{"formula": "alpha-cristobalite SiO2 (101) surface carrying 4.9 × 10¹⁴ single silanols/cm²", "case": "band of the umbrella of CH3 bonded to N (mixed with the antisymmetric deformation of CH3 bonded to N; 6 modes per cell) at the reacting site after the step La-O-H* + Hf(NMe2)4 → La-O-Hf(NMe2)3* + HNMe2 (earlier: LaCp3 binds at O-H and loses Cp as CpH, then H2O replaces the grafted group's Cp with OH, releasing CpH (twice)), slab model with a cell area of 1.6 nm²", "xc": "r2SCAN+rVV10", "remark": "such values missed their lab check in r2SCAN+rVV10; other bonds also changed, which the equation doesn't show; the product may have lower forms", "intensity-weighted band centre (harmonic) [cm^-1]": 1452, "harmonic frequency with H replaced by D [cm^-1]": 1090}